Computed values

Q: What does r²SCAN+D4 give for TaNbNF7 (space group P21, No. 4)?
A: The formation energy is -3.0 eV atom⁻¹.

Q: What does r²SCAN+rVV10 give for Na2TiSe3 (space group C2/m)?
A: The formation energy is -1.3 eV atom⁻¹.